compound, space group, case, method, electronic density of states near the Fermi level (within about 0.4 eV) [states/eV per atom]
AlCuTi2, Pmmm, "neutral Cu-on-Al antisite defect, 32-atom host supercell", WC, 0.974
Ti4CdAlC2, P-6m2, "neutral C-on-Al antisite, 32-atom cell", DFT (PBE), 0.589
InLi3, Fm-3m, "Cd substitutional on Li (next to 8 Li), 1 of 24 replaced", PBE+D3(BJ), 0.376
O6Sr2TaTi, P4/mmm, -, r2SCAN meta-GGA, 0.211